Computed values

V3S4 (space group P63/m), F substituting for S (6-fold site), 1 in 16 / N12 / density of states within about 0.4 eV of the Fermi level 0.615 states/eV per atom
Au2SrGe2(110) (space group P4/nmm), thickness t = 8.9 Å / DFT (PBEsol) / density of states within about 0.2 eV of the Fermi level 0.479 states/eV per atom